{"compound": "alpha-Al₂O₃", "system": "carbon replacing oxygen paired with hydrogen in an interstitial position (C_O–Hᵢ), total magnetization (μB): 1 for q = +2, 0 for q = +1, metastable minimum for q = +2", "method": "HSE", "remark": "one charge is never the lowest (negative U); such barriers missed their lab check, and real ones can be far lower", "height of the crossing point above the initial-state minimum in the configuration coordinate diagram, hole capture at q = +1 [eV]": 0.01, "Marcus barrier for valence-band hole capture by the +1 charge state [eV]": 0.00}
{"compound": "β-Si3N4(0001) with 6.0 NH2 and 6.0 NH per nm²", "system": "those unreacted N-H bonds that were held in place (11 per cell) around the step N-MoF5* + N2H4 → N-MoF4(NHNH2)* + HF (earlier: MoF6 binds at N-H and loses F as HF; one surface proton had also moved), 1.5 nm² cell", "method": "finite-field PBEsol", "remark": "not checked against measurements; the product may have lower forms; each bond is taken as a local mode", "total infrared stretching intensity after the reaction step, polarised perpendicular to the surface [km/mol]": 130}
{"compound": "amorphous In-Zn oxide (In:Zn = 1:2)", "system": "O atom (neighbours Zn at 1.91 Å (which has 4 O), Zn at 1.98 Å (5 O), In at 2.06 Å (3 O); 1.89 Å from the defect) at an O vacancy with one H 4.2 Å away (charge -1; as H on metal; the missing O was bonded to 2 In and 2 Zn; the metals nearest to the vacant site are In at 1.6 Å, Zn at 2.0 Å, Zn at 2.5 Å, In at 3.1 Å and Zn at 3.3 Å)", "method": "LAK ΔSCF on r²SCAN geometries", "remark": "not checked against measurements; a learned potential made the glass; it may ionize in a larger cell; metals trap two of the electrons, and in HSE06 such forms are almost never as stable as charge +1; without the cell's charged background, about 0.2 eV higher per unit of positive charge", "O 1s chemical shift in binding energy, referenced to the average of all O sites in the defect-free film [eV]": -1.03}
{"compound": "short-circuited TiN(111)/Hf₀.₅Zr₀.₅O₂(001)/TiN(111) capacitor with a polar Pca2_1 film and Ti-terminated electrodes", "system": "8 cation planes thick, ordered alloy, rock-salt TiN strained to fit the film, abrupt single-domain model, polarization counted from cubic fluorite, with 1 O added for each outermost cation at its top interface, polarized away from the top interface", "method": "HSE06 band edges on the r²SCAN+rVV10 line-up", "remark": "this method missed its lab check; the film became distorted at an interface", "E_C − E_F at the interface that the polarisation points towards [eV]": 0.80}
{"compound": "bare Ta(110)", "system": "Si atom (in C3H9Si; bonded to 3 C, and to 3 Ta of the surface) of reacted SiMe3Cl (split into C3H9Si (on Ta) and Cl (on Ta)), coverage 0.81 per nm²", "method": "RPBE ΔSCF on r²SCAN+rVV10 geometries", "remark": "its lab check passed, but had no case like this; other products may be lower", "Si 2p3/2 binding energy (referenced to the Fermi level, calibrated to one measured line) [eV]": 99.83}
{"compound": "interstitial H near the interface of SiO2 on relaxed Si0.5Ge0.5(001)", "system": "located 1.0 Å inside the amorphous SiO₂ layer from interface 2, coordinated by 1 Ge + 1 Si at charge +1 and by 1 Si at charge -1", "method": "TASK", "remark": "one site in one model; a metastable level in HSE06; the same calculation in HSE06 missed its lab check", "thermodynamic charge transition level ε(+1/0) referenced to the Si₀.₅Ge₀.₅ valence band maximum [eV]": 0.35, "thermodynamic charge transition level ε(0/-1) referenced to the Si₀.₅Ge₀.₅ valence band maximum [eV]": 0.48}
{"compound": "cubic Y₂O₃", "system": "hafnium replacing yttrium (HfY), defect charge 0, S = 1/2, Y position (6 × O, d_avg = 2.28 Å), ~C1 point symmetry", "method": "PBEsol on HSE06 geometries", "total spin population on the Hf atoms [electrons]": 0.01, "total spin population on the O atoms [electrons]": 0.41, "total spin population on the Y atoms [electrons]": 0.59}
{"compound": "Si(001)-(2×1) slab with the remaining surface sites passivated by hydrogen", "system": "band of the O-H stretch of OH bonded to Si (one mode per cell) at the reacting site after the step H2O(g) → OH* + H* (at the two atoms of one dimer (bare Si and bare Ge)), in-plane cell area of 2.4 nm²", "method": "rev-vdW-DF2", "remark": "not checked against measurements; the product may have lower forms", "out-of-plane IR intensity per cell [km/mol]": 5.6}
{"compound": "reaction TiCpCl3* → TiCl3* + (Cp)* on Al-terminated Al3Ti(110) precovered with 7.1 CH3 per nm²", "system": "in-plane cell area 1.4 nm²", "method": "RPBE//rev-vdW-DF2", "remark": "the layer has a lower arrangement that the search missed; the program warned about an electronic state; the layer rearranges into a lower form than its reference; the search may have missed a lower arrangement of the layer; the layer is metastable; only an estimate, as no saddle converged; it binds differently on the clean surface; the clean surface's value is doubtful", "E_TS(covered) − E_TS(clean), both relative to the gas phase [eV]": 4.25}
{"compound": "Ge(110), H-capped at every top Ge atom, with Cl in place of 8.8 H per nm²", "system": "removal of one surface atom as GeCl2(g), surface area of 1.36 nm² per cell", "method": "r²SCAN+rVV10", "remark": "not checked against measurements; an upper bound", "removal energy at the easiest site found, with any ligands taken from the surface [eV]": 2.23}
{"compound": "non-crystalline In-Zn oxide of metal composition In:Zn = 1:3", "system": "O atom (bonded to 1 In and 3 Zn; 3.61 Å from the defect) at an O vacancy with one H 2.5 Å away (charge -1; as H on metal; the missing O was bonded to 1 In and 3 Zn; the metals nearest to the vacant site are Zn at 1.5 Å, Zn at 1.7 Å, In at 2.1 Å, Zn at 2.1 Å and Zn at 3.1 Å)", "method": "r²SCAN", "remark": "such values missed their lab check; a learned potential made the glass; it may ionize in a larger cell; metals trap two of the electrons, and in HSE06 such forms are almost never as stable as charge +1", "C_Q (e²qQ/h) of ¹⁷O [MHz]": 3.11, "quadrupolar asymmetry parameter η_Q": 0.55}
{"compound": "Al₂O₃/Al₀.₂₅Ga₀.₇₅N(0001) stack", "system": "O atom (bonded to 3 Al at 1.74 to 1.84 Å; 3.3 Å from the defect's centre; 1.4 Å into the amorphous Al2O3 from the interface at the N face (000-1) of Al0.25Ga0.75N) at an N dangling bond (backed by two Ga and one Al) with O in place of the N (charge 0; 1.2 Å into the Al0.25Ga0.75N from the interface at the N face (000-1) of Al0.25Ga0.75N) in a stack", "method": "HSE", "remark": "one small model of the interface; the glass has partly ordered", "q_O (IAO, ground state) [e]": -0.90}
{"compound": "zinc blende AlAs", "space_group": "#216", "system": "silicon replacing aluminum paired with an arsenic vacancy (SiAl–VAs), charge 0, atom: Si with 3 As at 2.46 Å, part of the defect", "method": "r²SCAN ΔSCF", "remark": "such values missed their lab check; one k-point can split like atoms by about 0.3 eV; the frozen core may make Si's shifts 10 to 20% too large", "Si 2p initial-state CLS vs. Si_Al (q = +1) [eV]": -1.71}
{"compound": "SiH₄* → SiH₃* + H* on Si-terminated tetragonal WSi₂(112) with 14.5 preadsorbed Si atoms/nm²", "system": "in-plane cell area 1.24 nm²", "method": "harmonic transition-state theory on rev-vdW-DF2", "remark": "this method missed its lab check on clean surfaces' barriers; the surface itself rearranges; the layer rearranges into a lower form than its reference; the search may have missed a lower arrangement of the layer", "log10 of the probability of reaction per surface impingement from the gas at 300 °C": -2.1}
{"compound": "SiCH₃(ads) → CH₃(ads) + Si(ads) on Al/Cu-terminated θ-CuAl₂(101)", "method": "r²SCAN+rVV10//rev-vdW-DF2", "remark": "not checked against measurements", "reaction energy with each species adsorbed separately [eV]": -0.06}
{"compound": "polar o-phase (Pca21) Hf₀.₅Zr₀.₅O₂(001) with RuAl(110) top and bottom contacts shorted together", "system": "8 cation planes thick, ordered alloy, CsCl-type RuAl strained to fit the film, abrupt single-domain model, polarization counted from cubic fluorite, with 1/2 O removed for each outermost cation at its top interface, polarized toward the top interface, planes counted from the interface that the polarization points away from", "method": "r²SCAN+rVV10", "remark": "not checked against measurements", "Fermi-level density of states of cation layer 7 [per eV per cation]": 0.0090, "Fermi-level density of states of cation layer 8 [per eV per cation]": 0.16}